{"compound": "MoOs3", "space_group": "P6_3/mmc", "method": "r²SCAN", "ρ [g/cc]": 19.26, "formation energy with respect to competing phases [meV per atom]": -8, "energy of cohesion [eV per atom]": 7.48, "DOS at the Fermi level [per eV per atom]": 0.77}
{"compound": "MgZn4Te5", "space_group": "P3m1", "method": "r²SCAN", "ρ [g/cc]": 5.19, "formation energy with respect to competing phases [meV per atom]": 17, "energy of cohesion [eV per atom]": 2.54}
{"compound": "Ba2LuCuO4", "space_group": "P4/mmm", "method": "r²SCAN", "ρ [g/cc]": 6.45, "formation energy with respect to competing phases [meV per atom]": 1, "energy of cohesion [eV per atom]": 5.67}
{"compound": "Mn3Nb6O11", "space_group": "P-3m1", "method": "r2SCAN+U", "ρ [g/cc]": 6.08, "formation energy with respect to competing phases [meV per atom]": -39}
{"compound": "LiAg3O4", "space_group": "Cmmm", "method": "r²SCAN", "ρ [g/cc]": 6.20, "formation energy with respect to competing phases [meV per atom]": 20, "energy of cohesion [eV per atom]": 3.20, "DOS at the Fermi level [per eV per atom]": 0.23}
{"compound": "ZrTiPd", "space_group": "Amm2", "method": "r²SCAN", "ρ [g/cc]": 7.52, "formation energy with respect to competing phases [meV per atom]": 49, "energy of cohesion [eV per atom]": 5.25, "DOS at the Fermi level [per eV per atom]": 1.12}
{"compound": "Ti2Ni-type Mg2Pd", "method": "revTPSS", "ρ [g/cc]": 4.76, "DOS at the Fermi level [per eV per atom]": 0.41}
{"compound": "BaRhBi2", "space_group": "Cmcm", "method": "r²SCAN", "ρ [g/cc]": 9.06, "formation energy with respect to competing phases [meV per atom]": -26, "energy of cohesion [eV per atom]": 3.66, "DOS at the Fermi level [per eV per atom]": 0.46}